* amorphous SiO2 with 4.1×10¹⁴ OH/cm², reaction O-H* + HfCp(NMe2)3 → O-Hf(C5H5)(NMe2)2* + HNMe2 (HfCp(NMe2)3 = (cyclopentadienyl)tris(dimethylamido)hafnium) at a full inhibitor layer of butyltrihydroxysilane (bound by Si(nBu)(OH)3 + H* → SiC4H11O2* + H2O; 2.8 per nm²), less one molecule per cell,, surface cell area 1.45 nm²: optB88-vdW//r2SCAN+rVV10 (remark: not checked against measurements; one patch of a glass that a learned potential made; the slab has a lower form) TS energy relative to separated reactants -1.53 eV, increase in TS energy caused by the inhibitor, relative to the uninhibited surface, each at its best site 0.37 eV, ΔE_rxn (separated reactants → adsorbed products) -2.17 eV, reaction energy to the fully separated products, referenced to the separated reactants -1.24 eV
* W (110), bare, reaction HfCp2Me2 → Hf(C5H5)2Me* + Me* (HfCp2Me2 = bis(cyclopentadienyl)dimethylhafnium) at a full inhibitor layer of 3-hexyne (bound by hexyne → C6H9* + ½ H2; 3.4 per nm²), surface cell area 1.48 nm²: rev-vdW-DF2//r2SCAN+rVV10 (remark: not checked against measurements) TS energy relative to separated reactants 2.58 eV, E_TS − E_IS, with the adsorbed state as initial state (IS) 3.11 eV, increase in TS energy caused by the inhibitor, relative to the uninhibited surface, each at its best site 4.46 eV
* clean (100)-oriented TiN surface, reaction RuO4 → RuO3* + O* at a full inhibitor layer of butylamine (bound by BuNH2 → C4H10N* + ½ H2; 5.6 per nm²), surface cell area 1.78 nm²: rev-vdW-DF2//r2SCAN+rVV10 (remark: not checked against measurements; an unconfirmed saddle; its electronic state is in doubt; other bonds change too; the inhibitors move aside, over an unknown barrier) TS energy relative to separated reactants -4.45 eV, increase in TS energy caused by the inhibitor, relative to the uninhibited surface, each at its best site 1.17 eV
* a-Si3N4 with 4.3 NH2/nm² and 4.3 NH/nm², reaction N-H* + MoO2Cl2 → N-MoO2Cl* + HCl at a full inhibitor layer of butyltrihydroxysilane (bound by Si(nBu)(OH)3 + NH2* → SiC4H11O3* + NH3; 3.4 per nm²), less one molecule per cell,, surface cell area 1.16 nm²: ωB97M-V//r2SCAN+rVV10 (remark: not checked against measurements; an unconfirmed saddle; its edge-sharing tetrahedra may be unusually reactive; one patch of a glass that a learned potential made; the reference layer relaxed to a lower form; the slab has a lower form) TS energy relative to separated reactants -0.95 eV, E_TS − E_IS, with the adsorbed state as initial state (IS) 0.44 eV
* wurtzite-structure (B4) CoO(0001) with 5.7 bridging OH per nm², standing in for the native oxide of cobalt, reaction Hf(NEtMe)4 → Hf(NEtMe)3* + NEtMe* (with further changes of bonds; Hf(NEtMe)4 = tetrakis(ethylmethylamido)hafnium), surface cell area 1.40 nm²: r2SCAN+rVV10 (remark: this method missed its lab check on barriers; a higher saddle may lie on the way) TS energy relative to separated reactants -1.55 eV
* Cu (111), bare, reaction Ru(tmm)(CO)3 → Ru(tmm)(CO)2* + CO* (Ru(tmm)(CO)3 = tricarbonyl(trimethylenemethane)ruthenium) at a full inhibitor layer of hexafluoroacetylacetone (enol) (bound by Hhfac → C5HO2F6* + ½ H2; 2.7 per nm²), surface cell area 1.48 nm²: rev-vdW-DF2//r2SCAN+rVV10 (remark: not checked against measurements; a higher saddle may lie on the way; from a constrained structure, not a true saddle; the inhibitors move aside, over an unknown barrier) TS energy relative to separated reactants 2.12 eV, E_TS − E_IS, with the adsorbed state as initial state (IS) 2.43 eV, increase in TS energy caused by the inhibitor, relative to the uninhibited surface, each at its best site 2.18 eV
* Mo (110), bare, reaction Hf(NMe2)4 → Hf(NMe2)3* + NMe2* (Hf(NMe2)4 = tetrakis(dimethylamido)hafnium) at a full inhibitor layer of 3-hexyne (bound by hexyne → C6H9* + ½ H2; 3.3 per nm²), surface cell area 1.54 nm²: r2SCAN+rVV10 (remark: not checked against measurements; a structure isn't fully relaxed; from a constrained structure, not a true saddle) TS energy relative to separated reactants 2.69 eV, E_TS − E_IS, with the adsorbed state as initial state (IS) 3.45 eV, increase in TS energy caused by the inhibitor, relative to the uninhibited surface, each at its best site 5.89 eV
* bare Ru(0001), reaction [CHO2]* + Ru(EtCp)2 → EtCp* + [CHO2]Ru(EtCp)* (Ru(EtCp)2 = bis(ethylcyclopentadienyl)ruthenium) at a full inhibitor layer of HCOOH (bound by HCOOH → CHO2* + ½ H2; 7.6 per nm²), 1.57 nm² cell: r2SCAN+rVV10 (remark: not checked against measurements; from a constrained structure, not a true saddle; its electronic state is in doubt) TS energy relative to separated reactants 4.10 eV, E_TS − E_IS, with the adsorbed state as initial state (IS) 5.02 eV
* amorphous Al2O3 with 7.2×10¹⁴ OH/cm², reaction O-H* + Mo(PhEt)2 → O-Mo(PhEt)(PhEt·H)* (Mo(PhEt)2 = bis(ethylbenzene)molybdenum) at a full inhibitor layer of butylphosphonic acid (bound by BuPO3H2 + OH* → PC4H10O3* + H2O; 5.4 per nm²), less one molecule per cell,, surface cell area 1.11 nm²: HSE06-D3(BJ)//r2SCAN+rVV10 (remark: not checked against measurements; from a constrained structure, not a true saddle; one patch of a glass that a learned potential made; the reference layer relaxed to a lower form; the slab has a lower form) TS energy relative to separated reactants 8.03 eV, increase in TS energy caused by the inhibitor, relative to the uninhibited surface, each at its best site 7.67 eV
* amorphous HfO2 with 6.7 OH per nm², reaction O-H* + HfCp(NMe2)3 → O-Hf(C5H5)(NMe2)2* + HNMe2 (HfCp(NMe2)3 = (cyclopentadienyl)tris(dimethylamido)hafnium) at a full inhibitor layer of methanesulfonic acid (bound by MeSO3H + OH* → CH3SO3* + H2O; 4.2 per nm²), less one molecule per cell,, 1.19 nm² cell: r2SCAN+rVV10 (remark: not checked against measurements; a spectator ligand has slipped on or left its metal; an unconfirmed saddle; one patch of a glass that a learned potential made; the reference layer relaxed to a lower form) TS energy relative to separated reactants 0.63 eV, E_TS − E_IS, with the adsorbed state as initial state (IS) 1.56 eV, increase in TS energy caused by the inhibitor, relative to the uninhibited surface, each at its best site 2.36 eV
* amorphous phase of Si4O5N2, reaction Si-N + H2O → Si-OH + H-N of one molecule with one Si-N bond, single representative site, d(Si–N) = 1.76 Å, attacked Si coordination: 3 O + 1 N, leaving N coordination: 3 Si, ∠Si–N–Si = 111° and 119° to the breaking bond: r2SCAN+rVV10 (remark: barely checked against measurements; a learned potential made the glass; probably about 0.2 eV too low, to judge by coupled cluster on molecules; the highest of 2 saddles) transition-state energy relative to the gas-phase molecule and pristine glass 1.44 eV, energy barrier relative to the most stable pre-reaction complex at the bond 1.83 eV
* clean C54-TiSi2(001), reaction HfCl4 → HfCl3* + Cl* at a full inhibitor layer of 3-hexyne (bound by hexyne → C6H9* + H*; 2.6 per nm²), surface cell area 1.57 nm²: r2SCAN+rVV10 (remark: not checked against measurements; an unconfirmed saddle; other bonds change too; the slab has a lower form) TS energy relative to separated reactants 0.75 eV, E_TS − E_IS, with the adsorbed state as initial state (IS) 1.21 eV, increase in TS energy caused by the inhibitor, relative to the uninhibited surface, each at its best site 4.15 eV